DFT results

1. Y3NbO7 (space group Cmcm), ε_biax = +2.4% in the (001) plane, all other strains zero: PBEsol mh* (harmonic average over directions) 1.903 m0, strain-induced change in total energy 14.90 meV per atom, mean in-plane normal stress in the tension-positive convention 7.293 GPa
2. Zn2AlNO2 (space group Cmc2_1): WC mh* (harmonic average over directions) 0.984 m0
3. CsScH2P2O8 (space group P21/c), +4.5% uniaxial strain along [100]: PBEsol (remark: doubtful: two programs disagree under PBEsol) mh* (harmonic average over directions) 3.695 m0
4. Mg5HgS4Se2 (space group P3m1): PBEsol mh* (harmonic average over directions) 0.444 m0, median optical transition energy 5.956 eV